| Crystal | Space group | Case | Functional | Remark | Result |
|---|---|---|---|---|---|
| bare TiN(100) | - | reaction [C2H3O2]* + Ru(dmbd)(CO)3 → [C2H3O2]Ru(dmbd)(CO)2* + CO (Ru(dmbd)(CO)3 = tricarbonyl(2,3-dimethylbutadiene)ruthenium) at a full inhibitor layer of acetic acid (bound by AcOH → C2H3O2* + ½ H2; 5.6 per nm²), 1.78 nm² cell, gas at 10 Pa | transition-state theory on rev-vdW-DF2//r2SCAN+rVV10 | not checked against measurements; from a constrained structure, not a true saddle; its electronic state is in doubt; with estimated vibrations | lg(k/s⁻¹) for the reaction starting from the adsorbed state, 250 °C -30.7 |
| the gas-phase reaction SnH2Me2 → SnH2Me + Me | - | - | a collision-limit estimate on PBE0-D3(BJ) | not checked against measurements | upper limit of log10 k∞ (k∞ in s⁻¹) at 200 °C -12.7; upper limit of log10 k∞ (k∞ in s⁻¹) at 300 °C -7.3; upper limit of log10 k∞ (k∞ in s⁻¹) at 400 °C -3.5 |
| β-Si3N4(0001) with 6.0 NH2 and 6.0 NH per nm² | - | etch step (*N)2(*NH)Si(NH2) + COF2(g) → (*N)2(*NH)SiF + NH2(COF)(g) (COF2 replacing NH2), 1.50 nm² cell | ωB97M-V//r2SCAN+rVV10 | not checked against measurements | E_ads before reaction (negative = bound) -0.52 eV; reaction energy from the separated reactants to the separated products -1.60 eV; reaction energy before product desorption, relative to the separated reactants -2.30 eV; E_des of the gaseous product 0.70 eV |
| H_i in the interfacial region of SiO2 on Si(001) | - | depth 7.1 Å in Si (interface 1), bonded to 2 Si in charge state +1 and to 1 Si in charge state -1 | HSE06 | one site in one model | net magnetic moment (spin only) in charge state 0 1 μ_B; d_min of the H atom (bond to Si, q = 0) 1.621 Å; intrinsic atomic orbital charge, H atom, q = 0 -0.10 e; largest atomic Hirshfeld spin population, on Si, charge state 0 0.22 μ_B |
| regular Zn–O bond near the interface between amorphous InGaZnO4 and amorphous HfO2 on top of it | - | 0.4 Å into the amorphous HfO2 from interface 1, total charge 0, reaction: Zn-O + H2O → Zn-OH + H-O | r2SCAN + harmonic transition-state theory | one path at one site in one model; only H's modes are counted; no tunnelling; not checked against measurements | hydrogen-to-deuterium isotope effect on the forward reaction rate at 125 °C 3.5; hydrogen-to-deuterium isotope effect on the forward reaction rate at 400 °C 2.2; hydrogen/deuterium rate ratio of the back reaction at 125 °C 2.9; hydrogen/deuterium rate ratio of the back reaction at 400 °C 2.0 |
| Rb3Au7 | Cmmm | r2SCAN structure, axes a < c < b | HSE06 | - | Sharvin conductance per unit area through the (111) plane 0.218 ×10¹⁵ S/m² |
| Al–Ge co-doped polar o-phase ZrO2 (Pca2_1) with Al on 12.5% and Ge on 6.25% of cation sites, compensated by vacancies on 3.12% of O sites | - | fully relaxed, one Zr26Al4Ge2O62 special quasirandom structure (SQS), single-domain, x_1 along the long axis and x_3 along P, with P referenced to fluorite | r2SCAN | not checked against measurements; the polar phase is strongly distorted; uncertain, as one strain is very soft | d33 -10.9 pm/V; d31 -25.5 pm/V; d32 -4.7 pm/V; d15 -8.0 pm/V; d24 -11.7 pm/V |
| α-Al2O3 | R-3c | interstitial O, net spin 1 μB at charge +1 and 0 μB at charge 0 | HSE06 + one-dimensional multiphonon theory | the carrier changes its orbital on the way; from an extrapolated curve; near or past the s-wave limit, so it only shows fast capture; depends on where the coupling is taken; such values missed their lab check badly, and real capture can be far faster | direct nonradiative multiphonon hole capture cross section at T = 300 K, initial charge state 0 4.4e-14 cm²; direct nonradiative multiphonon hole capture cross section at T = 150 K, initial charge state 0 6.2e-14 cm²; direct nonradiative multiphonon hole capture cross section at T = 450 K, initial charge state 0 3.6e-14 cm²; hole trapping coefficient at 300 K via direct multiphonon emission, trap charge state 0 prior to capture 3.5e-07 cm³/s; apparent activation energy Eσ for hole capture at charge 0, from the cross-section near 300 K -0.01 eV |